First-principles data

We ran r2SCAN+rVV10 on aluminum incorporated on the nickel sublattice in trigonal K2PdNiH6 in No. 164 (1 in every 6 substituted) (remark: doubtful) and found that its total magnetization of the cell is 0.865 Bohr magnetons and its maximum atom-resolved spin moment is 0.222 Bohr magnetons.
We ran r²SCAN on sulfur incorporated on the nitrogen sublattice (site 2 of 3) in triclinic Al2B4N5P in No. 1 (1 in every 15 substituted) and found that its total magnetization of the cell is 1 Bohr magnetons and its maximum atom-resolved spin moment is 0.232 Bohr magnetons.
When hexagonal Mn6Co6WGe5 in No. 189 (middle dopant pair) is calculated with PBEsol (remark: doubtful: the cell, or its vacuum, may be too small for this result), the total magnetization of the cell is 24.94 Bohr magnetons and the E(pair) − E(isolated defects) is -0.049 eV.
When a neutral niobium vacancy in tetragonal Ba2GaNbO6 in No. 123 (40-atom supercell) is calculated with r2SCAN-L, the total magnetization of the cell is 5 Bohr magnetons and the maximum atom-resolved spin moment is 0.479 Bohr magnetons.
We ran BEEF-vdW on a neutral selenium vacancy (site 8 of 8) in trigonal ZrTiSn2Se8 in No. 156 (48-atom supercell) (remark: doubtful: the moment doesn't fit the electron count, so bands are partly filled on this k-mesh) and found that its total magnetization of the cell is 1.339 Bohr magnetons and its maximum atom-resolved spin moment is 0.200 Bohr magnetons.
We ran vdW-DF-cx on a neutral hafnium vacancy in tetragonal HfSn2SiO8 in No. 119 (48-atom supercell) and found that its total magnetization of the cell is 4 Bohr magnetons and its maximum atom-resolved spin moment is 0.417 Bohr magnetons.
When a neutral germanium vacancy (site 1 of 2) in tetragonal YGe2TaO8 in No. 119 (36-atom supercell) is calculated with PBEsol+SOC, the total magnetization of the cell is 3.999 Bohr magnetons, the maximum atom-resolved spin moment is 0.617 Bohr magnetons and the maximum magnitude of the site-projected orbital moment is 0.005 Bohr magnetons.
When gallium incorporated on the tellurium sublattice in gamma-tellurium dioxide in No. 19 (1 in every 8 substituted) is calculated with r2SCAN+D3(BJ)-ATM, the total magnetization of the cell is 1 Bohr magnetons and the maximum atom-resolved spin moment is 0.166 Bohr magnetons.